Simulation summary

- ScLa2S3 (Immm): SCAN (remark: doubtful: it includes the strain energy of another functional's geometry) enthalpy of mixing ΔH_mix from the Fm-3m end members LaS and ScS 77.22 meV atom⁻¹